First-principles data

At the r²SCAN+U level, a neutral vacant oxygen site in triclinic Mn$_{4}$CaSi$_{5}$O$_{15}$ (P-1) (O-rich) shows a defect formation energy of 5.55 eV. At the r2SCAN meta-GGA level, hexagonal NbErN$_{2}$ (P6$_{3}$/mmc) (remark: 4f levels left out) shows a computed band gap of 0.23 eV. According to r2SCAN meta-GGA, monoclinic GaZnAgS$_{3}$ (Cm) has a volume of 20.9 Å³/atom. At the r²SCAN+rVV10 level, orthorhombic Sc$_{5}$GeAs$_{2}$ (Pnma) shows a bulk modulus of 91 GPa. At the r2SCAN meta-GGA level, trigonal ZnMg$_{2}$O$_{3}$ (P-3m1) shows an electronic permittivity by r2SCAN of 3.46. At the r2SCAN meta-GGA level, a (100)-oriented surface of tetragonal Co$_{2}$MgLa$_{2}$ (P4/mbm) shows a surface energy of 0.93 J/m2. At the r2SCAN meta-GGA level, a (0001)-oriented surface of hexagonal AlHf$_{4}$C$_{3}$ (P6$_{3}$/mmc) shows a surface energy of 2.11 J/m2. According to the study of doping limits (r²SCAN+rVV10, against HSE06's band edges), tetragonal ordered Mg$_{0.5}$Zn$_{0.5}$S (P-4m2) has a n-type doping limit below the conduction-band bottom of 0.107 eV and a p-type doping limit above the valence-band top of 0.16 eV. At the r2SCAN meta-GGA level, quadruple perovskite V$_{4}$Pd$_{3}$CaO$_{12}$ shows a largest atomic moment of 0.88 μB, a magnetisation of 0.23 T, a size of the spin polarisation at Fermi level of 100 % and a lead of parallel spins over the best other order of 57 meV per magnetic atom. According to r2SCAN meta-GGA, a (101)-oriented surface of tetragonal GaPd$_{5}$P (P4/mmm) has a work function of 4.48 eV. According to r²SCAN+rVV10, a (120)-oriented surface of orthorhombic HgBaGeTe$_{4}$ (Ama2) (remark: perhaps lowered by a distortion) has a surface energy of 0.45 J/m2. At the GGA-PBEsol level, ThAu2In (Fm-3m) shows an energy of formation of -0.64 eV/atom.